First-principles data

The reaction Ru(chd)(CO)3 → Ru(chd)(CO)2* + CO (Ru(chd)(CO)3 = tricarbonyl(1,3-cyclohexadiene)ruthenium) on amorphous HfO2 film surface with an areal OH density of 6.7/nm² (1.19 nm² surface unit cell, gas-phase pressure of 10 Pa) was studied in transition-state theory on optB88-vdW//r²SCAN+rVV10 (remark: r2SCAN+rVV10 missed its lab check on sticking probabilities; one patch of a glass that a learned potential made), where its log10 of the net rate per site in s⁻¹ at 150 °C, for this reaction in the absence of competing ones equals -4.9, its log10 of the net rate per site in s⁻¹ at 250 °C, for this reaction in the absence of competing ones equals -4.2, its log10 of the net rate per site in s⁻¹ at 350 °C, for this reaction in the absence of competing ones equals -3.7 and its log10 of the net rate per site in s⁻¹ at 450 °C, for this reaction in the absence of competing ones equals -3.3. Within transition-state theory on r²SCAN+rVV10, the reaction [S]* + Hf(NMe2)4 → NMe2* + [S]Hf(NMe2)3 (Hf(NMe2)4 = tetrakis(dimethylamido)hafnium) at a full inhibitor layer of butanethiol (bound by BuSH → C4H9* + S* + ½ H2; 2.7 per nm²), less one molecule per cell, on W (110), bare (1.48 nm² surface unit cell, gas-phase pressure of 10 Pa) (remark: not checked against measurements; no saddle was found; the products lie above the transition state; with estimated vibrations) is found to have a log10 of the net rate per site in s⁻¹ at 150 °C, for this reaction in the absence of competing ones of -38.3, a log10 of the net rate per site in s⁻¹ at 250 °C, for this reaction in the absence of competing ones of -30.5 and a log10 of the net rate per site in s⁻¹ at 350 °C, for this reaction in the absence of competing ones of -25.2.